Computed values

| Compound | Case | Method | Remark | Result |
|---|---|---|---|---|
| N on O's site in amorphous In-Ga oxide (In:Ga = 1:5) | at an O site originally bonded to Ga at 1.91 Å, Ga at 2.06 Å, Ga at 2.07 Å, In at 2.33 Å | HSE06 (relaxed in HSE06) | a learned potential made the glass; not checked against measurements, and a related check on crystals missed; the RPA puts such levels lower in energy; one site in one model | transition level below conduction band (+1/-1) 1.67 eV |
| one Pd atom on a perfect, vacancy-free 1T-ZrS2 ML sheet (freestanding) | - | HSE06+rVV10 on r²SCAN+rVV10 geometries | the same calculation in r2SCAN+rVV10 missed its lab check; may not be converged | energy relative to the free atom (at the transition state for passing through) -0.72 eV |
| the reaction Al(N(CH3)2)2(acac)* → Al(N(CH3)2)2* + acac* on Al-terminated RuAl(100) | acac: acetylacetonate | optB88-vdW//rev-vdW-DF2 | the same calculation in rev-vdW-DF2 missed its lab check | activation barrier from the adsorbed reactant 1.80 eV; energy of the transition state relative to the gas-phase reactant -1.81 eV |
| formation of [TeO2(OH)4]²⁻(aq) and H⁺(aq) from [TeO(OH)5]⁻(aq) | - | r²SCAN-D4/SMD//B3LYP-D4 with 12 explicit outer waters | the same calculation in ωB97M-V/SMD missed its lab check; the method's mean absolute error on like measurements is 2.6 log units | pKa at 25 °C 9.6 |